Crystal  Space group  Case  Theory  Remark  Minimum K–O distance at maximum stress among atoms that are neighbors in the unstrained crystal [Å]  Length of the longest original K–O bond at the stress maximum [Å]  Minimum Ta–O distance at maximum stress among atoms that are neighbors in the unstrained crystal [Å]  Length of the longest original Ta–O bond at the stress maximum [Å]
potassium tantalate  Pm-3m, No. 221  cubic perovskite, (001)[110] shear, remaining stress components relaxed  DFT (r2SCAN)  past the first instability in r2SCAN  2.61  3.36  1.96  2.29